DFT results

| crystal | method | interfacial energy γ [J m⁻²] |
|---|---|---|
| Si(001)–Mo3Si interface, with Al segregation | r2SCAN | 1.28 |
| GaN(000-1)–LaIr2 interface | r2SCAN | 1.34 |
| AlGaAs2(110)–YPt3 interface | r2SCAN | 0.27 |
| ZrMo2 on AlN(0001) | r2SCAN | 1.65 |
| α-Ga2O3(0001)–MgCu2 interface | r2SCAN | -2.52 |
| 6H-SiC(0001)–Nb3Ga interface | r2SCAN | 1.50 |
| H-terminated diamond(111)–TaPt3 interface | r2SCAN | 1.10 |
| ZnS(001)–TiSi2 interface | r2SCAN | 0.86 |
| AlSb(110)–Bi interface | r2SCAN | 0.63 |
| GaAs(110)–LaIr5 interface | r2SCAN | -0.75 |
| AlN(0001)–ScRe2 interface | r2SCAN | 1.77 |
| 3C-SiC(001)–IrTe2 interface | r2SCAN | 1.63 |
| In2AsP(001)–TaGe2 interface | r2SCAN | 1.05 |
| AlN(0001)–HfNi2Si2 interface | r2SCAN | 2.12 |
| Ge(001)–CrP2 interface | r2SCAN | 1.16 |
| ZnTe(110)–Nb3Ga2 interface | r2SCAN | 1.27 |
| ZnSe(001)–ScGa2 interface | r2SCAN | -0.06 |
| TiC on AlP(001) | r2SCAN | 0.43 |
| ZnO(10-10)–RhSn2 interface | r2SCAN | 1.02 |
| c-BN(001)–TiCr2 interface | r2SCAN | 3.34 |
| VH2 on 4H-SiC(0001) | r2SCAN | 0.78 |
| Ag3Sn on AlGaN2(10-10) | r2SCAN | 1.69 |
| diamond(001)–Au interface | r2SCAN | 4.32 |
| AuGa on Ge(001) | r2SCAN | 0.68 |
| 6H-SiC(000-1)–YZn interface | r2SCAN | 1.52 |
| β-Ga2O3(001)–Lu3Si5 interface | r2SCAN | -2.42 |
| 6H-SiC(000-1)–NbCr2 interface | r2SCAN | 1.98 |
| ZnTe(001)–Cu interface | r2SCAN | 1.06 |
| InGaAs2(001)–Pd interface | r2SCAN | -0.88 |
| Si(110)–MoSi2 interface, with Ag segregation | r2SCAN | 1.84 |
| diamond(001)–NbCr2 interface | r2SCAN | 3.47 |
| SiGe(110)–Pd2Ga interface | r2SCAN | 0.40 |